Within ωB97M-V/SMD//B3LYP-D4, the scission of the Si-N bond of Si(NH2)2(OH)-NHSiH3 (a Si3N4 model cluster) by OH⁻ in aqueous solution (1 M etchant, 2 more waters treated explicitly, associative channel) (remark: this method missed its lab check; ωB97M-V's Si-N barriers are far below those from measured etch rates) is found to have a gas-phase electronic part of the Gibbs energy barrier at 25 °C of 53.1 kJ/mol, a continuum solvation part of the Gibbs energy barrier at 25 °C of 6.1 kJ/mol, a zero-point part of the Gibbs energy barrier at 25 °C of -4.5 kJ/mol, a thermal enthalpy part of the Gibbs energy barrier at 25 °C of -3.9 kJ/mol and an entropic (-TΔS) part of the Gibbs energy barrier at 25 °C of 10.1 kJ/mol.